A 2D sheet of pyrophyllite dehydroxylate (Al₂Si₄O₁₁) (thickness 1 layer) was studied in HSE06+D3, where its computed band gap equals 6.3 eV. Mg2Sc2Ir4B (I4/mmm) was studied in DFT-PBEsol, where its density of states within about 0.2 eV of the Fermi level equals 0.299 states/eV per atom, its shear modulus (Hill average) equals 55.25 GPa, its Young's modulus (Hill average) equals 149.0 GPa, its elastic constant C11 equals 292.5 GPa, its elastic constant C12 equals 75.39 GPa and its elastic constant C13 equals 124.6 GPa.